Calculated properties

Calculations on ordered Bi-for-N substitution (1 per 8 N sites) in AlN [P63mc, no. 186] (WZ structure, P3m1 Al8N7Bi cell, charge state q = 0, tension ∥ [0001], other σij = 0) with r²SCAN yield a distance between the Al-N neighbours that the load stretches most (at 0% tensile strain) of 1.999 Å, a distance between the Al-N neighbours that the load stretches most (at 1% tensile strain) of 2.017 Å, a distance between the Al-N neighbours that the load stretches most (at 2.5% tensile strain) of 2.046 Å, a distance between the Al-N neighbours that the load stretches most (at 5% tensile strain) of 2.117 Å, a distance between the Al-N neighbours that the load stretches most (at 7.5% tensile strain) of 2.223 Å and a distance between the Al-N neighbours that the load stretches most (at 8.8% tensile strain) of 2.321 Å.